DFT results

crystal; functional; remark; log10 kf(200 °C) in s⁻¹; log10 kf(300 °C) in s⁻¹; log10 kf(400 °C) in s⁻¹; log10 of the reverse rate constant in s⁻¹ at 300 °C, per site at unit coverages; log10 of the fraction of gas-phase collisions with the surface that lead to reaction at 300 °C
decomposition of surface-bound CH3Cl to surface-bound CH3 and chlorine adatom on Ir(111); harmonic transition-state theory on optB88-vdW//rev-vdW-DF2; "the same calculation in rev-vdW-DF2 missed its lab check on barriers; a stray imaginary mode, so a lower structure may lie near; the program warned about an electronic state"; 2.1; 4.0; 5.5; -4.3; -6.5